| Compound | System | Theory | Shortest F-Ir distance [Å] | Bader charge of the F solute [e] | Expansion normal to the boundary, relative to the clean one [Å] |
|---|---|---|---|---|---|
| F at the Σ11 (113)[1-10] symmetric tilt grain boundary in fcc Ir | substitutional (Ir replaced), solute loading 1.17 atoms per nm² | DFT (r2SCAN) | 2.04 | -0.65 | -0.01 |